Simulation summary

We ran DFT-PBEsol on beta-CuBr and found that its computed band gap is 0.45 eV. Experimentally, CuBr (zincblende, F-43m) has a band gap of 2.98 eV. We ran PW91 on trigonal ordered In₀.₅Al₀.₅As₀.₅Sb₀.₅ in No. 156 and found that its computed band gap is 0.00 eV. We ran PBE0 on AlBN2 in Pmm2 (at 4.5 GPa) and found that its computed band gap is 4.47 eV. When hexagonal LaSb₂As₃ in No. 187 is calculated with DFT-PBE (remark: without LO-TO splitting), the highest-frequency Γ mode without LO–TO splitting is 169 1/cm. When hcp Ti is calculated with EAM (force field), the compression modulus is 111 GPa. When Ti (P63/mmc) is measured, the bulk modulus is 105.1 GPa (300 K). We ran DFT-PBE on Dy6Ni13Zn4 in Im-3m and found that its ΔEf is -0.46 eV atom⁻¹. When monoclinic PtFe₃ in No. 10 is calculated with optB88-vdW (remark: doubtful: it includes the strain energy of another functional's geometry), the ΔEf is -0.06 eV atom⁻¹. We ran DFT-PBE on trigonal ordered In₀.₅Al₀.₅Sb in No. 156 and found that its computed direct gap Eg,dir is 0.180 eV.